Calculated properties

HISS gives Tc incorporated on the Al sublattice in wurtzite aluminium nitride (space group P6_3mc) (total magnetic moment 1 μB for q = +1 and 0 μB for q = 0) (remark: this method missed its lab check) a transition level above valence band (+1/0) of 3.20 eV and a transition level below conduction band (+1/0) of 3.41 eV.

DD-r²SCAN predicts that La on Zr's site next to a vacancy of O in HfZrO4 (space group Pc) (on the O site with 1 Hf + 2 Zr neighbours at a mean 2.11 Å, net spin 1 μB at charge 0 and 0 μB at charge -1) has a transition level above valence band (0/-1) of 5.00 eV and a transition level below conduction band (0/-1) of 1.33 eV.

HISS predicts that a Ti–H defect pair (Ti_Si–H_i) in beta-trisilicon tetranitride (space group P6_3/m) (spin magnetic moments of 1 and 0 μB in charge states -2 and -3, respectively, metastable in charge state -2) (remark: the pair isn't bound at some charges; this method missed its lab check) has a transition level above valence band (-2/-3) of 6.15 eV and a transition level below conduction band (-2/-3) of 0.48 eV.

r2SCAN predicts that Nb on Zr's site next to Y on Zr's site in monoclinic ZrO2 (space group P21/c) (in its lowest form at each charge) (remark: its two charges lie on unlike sites or axes; not checked against measurements) has a transition level above valence band (0/-1) of 3.42 eV, a pressure coefficient of the transition level's height above the valence band (0/-1) of 16 meV/GPa and a pressure coefficient of the transition level's depth below the conduction band (0/-1) of -15 meV/GPa.

HSE06 predicts that Al on Ti's site in anatase TiO2 (space group I41/amd) (net spin 2 μB at charge +1 and 1 μB at charge 0) (remark: the same atoms are lower as another defect; the host itself traps this carrier about as well) has a transition level above valence band (+1/0) of 0.65 eV and a transition level below conduction band (+1/0) of 3.03 eV.

r2SCAN gives a Sn–N defect pair (Sn_Ga–N_i) in wurtzite gallium mononitride (space group P6_3mc) (global-minimum configuration found for each charge state) (remark: the pair may not be bound; not checked against measurements) a transition level above valence band (+2/+1) of 0.81 eV, a pressure coefficient of the transition level's height above the valence band (+2/+1) of -10 meV/GPa and a pressure coefficient of the transition level's depth below the conduction band (+2/+1) of 45 meV/GPa.

DD-r²SCAN gives a Ca–F defect pair (Ca_Hf–F_i) in monoclinic hafnium(IV) oxide (space group P2_1/c) (spin magnetic moments of 1 and 0 μB in charge states -2 and -3, respectively, metastable in charge state -2) (remark: one charge is never the lowest (negative U)) a transition level above valence band (-2/-3) of 2.32 eV and a transition level below conduction band (-2/-3) of 4.26 eV.

HISS predicts that Tc incorporated on the Ga sublattice in zinc-blende gallium monoarsenide (space group F-43m) (total magnetic moment 1 μB for q = +1 and 0 μB for q = 0) (remark: this method missed its lab check) has a transition level above valence band (+1/0) of 0.21 eV and a transition level below conduction band (+1/0) of 1.51 eV.

DD-RSH-CAM predicts that Li on Al's site in In3AlAs4 (space group P-43m) (an ordered alloy) (remark: spin-orbit coupling matters here, and is left out; not converged with the cell's size) has a transition level above valence band (-1/-2) of 0.21 eV and a transition level below conduction band (-1/-2) of 0.94 eV.

r²SCAN with HSE06 band edges predicts that a Pt interstitial in ferroelectric lithium metaniobate (remark: a lower state may be missing; spin-orbit coupling matters here, and is left out; less sure for a partly filled d or f shell; the host's gap is unsure; the guest may have taken a host atom's site) has a transition level above valence band (+2/0) of 3.28 eV, a transition level below conduction band (+2/0) of 1.75 eV, a transition level above valence band (0/-2) of 4.30 eV and a transition level below conduction band (0/-2) of 0.73 eV.

G0W0@r²SCAN + r²SCAN relaxation energies gives a Ti interstitial in silicon carbodiimide nitride (Si2CN4) (space group Aea2) (remark: a lower state may be missing; less sure for a partly filled d or f shell; the host's gap may be too narrow; not converged with the cell's size; not checked against measurements) a transition level above valence band (+1/0) of 3.32 eV, a transition level above valence band (0/-1) of 4.41 eV and a transition level above valence band (-1/-2) of 4.86 eV.

r²SCAN with HSE06 band edges predicts that Li on Ba's site in rhombohedral BaTiO3 (space group R3m) (remark: the host's gap is unsure; the carriers probably lie mostly on the host's atoms; this method missed its lab check) has a transition level above valence band (+3/+2) of 0.47 eV, a transition level below conduction band (+3/+2) of 3.49 eV, a transition level above valence band (+2/-1) of 0.74 eV and a transition level below conduction band (+2/-1) of 3.21 eV.